Calculated properties

| formula | symmetry | method | net spin moment [μB/atom] |
|---|---|---|---|
| Cs4VO4 | C2/c, #15 | DFT-r2SCAN | 0.11 |